* C5Cl3MnO5Sn in P21/c, +1% biaxial strain in the (001) plane: r2SCAN+rVV10 maximum distance from Mn to its first-shell neighbors 1.855 Å